Computed values

Crystal & Case & Method & Remark & Result \\
\hline
F–Si(100)(2×1) with one Si–F bond per dimer atom & surface F atom (bonded to Ti of the adsorbate; 0.4 Å above the adsorbate-free surface's top heavy atom) beside reacted Ti(NMe2)4 (split into C6H18FN3Ti (with F from the slab, with no bond to the surface) and C2H6N (on Si)), coverage 0.85 per nm² & HSE06 ΔSCF on r²SCAN+rVV10 geometries & its lab check passed, but had no case like this; other products may be lower & core-level F 1s binding energy (from the vacuum level of the adsorbate-free surface, calibrated to one measured line) 689.98 eV \\
alpha-quartz GeO2 & substitutional Al impurity at the Ge site paired with H in an interstitial position, charge +1, spin 1/2, about C1 symmetry, nucleus: Ge with 4 O at 1.73 to 1.74 Å, 3.56 Å from the atom with the most spin & DD-PBE0 on HSE06 geometries & HSE06, which gave the structure, may spread the hole too far & quadrupole coupling eQVzz/h of ⁷³Ge -9.19 MHz; net spin on the atom (in its Voronoi cell) -0.001 electrons \\